Ti3Ir3Bi2Sb [P3m1, trigonal]
functional: r²SCAN+D4
ΔHf: -0.69 eV atom⁻¹

CuAs4Br [P-1]
functional: r2SCAN
ρ_calc: 4.84 g cm⁻³
formation energy with respect to competing phases: -25 meV atom⁻¹
energy of cohesion: 2.92 eV atom⁻¹